Simulation summary

At the DFT-PBEsol level, the Ge2SiC(100) surface (No. 31) (thickness t = 4.6 Å) shows a mean distance to the nearest neighbour of 2.025 Å, a distance between the film's outermost nuclei of 3.216 Å and a shortest distance between two atoms of 1.806 Å.

According to HSEsol, the (100) surface of KLaHf2O6 (Imm2) (5.9 Å film) has an electron affinity of 1.54 eV.

At the DFT-PBE level, the theta-Al2O3(100) surface (No. 12) (thickness t = 5.8 Å) shows an electron affinity of 2.78 eV. As measured, Al2O3 (amorphous) has an electron affinity of 3 eV.

At the DFT-PBEsol level, NaNiSe2 (No. 15) shows a volume of 20.7 Å³/atom.